Calculated properties

Calculations on HCl adsorbed on Ge(111), with one Cl on each top Ge atom (coverage 0.80 per nm², intact) with HSE06-D3//r2SCAN+rVV10 (remark: not checked against measurements) yield an E$_{ads}$ (negative for stable adsorption) of -0.16 eV.
Calculations on an M-phase (P21/c) ZrO$_2$ (110) film with 8 layers of metal ions and vacuum on both sides (peroxide-type oxygen adsorption on both sides, 3 O per side per 39 Å² cell) with one-shot HSE06 on r2SCAN+rVV10 orbitals and geometries (remark: not checked against measurements) yield a specific surface energy (mean of both faces, relative to the crystal and free O2 at 0 K) of 2.22 J/m^2, a relative energy (references: bulk monoclinic P21/c and free O$_2$, 0 K) of 667.7 meV per cation, an adsorption energy per O atom as peroxide, relative to the bare film and O$_2$ (negative if favorable) of 0.680 eV and an ionization energy shift with respect to the bare film (referenced to the bulk band edge, average of both faces) of 1.81 eV.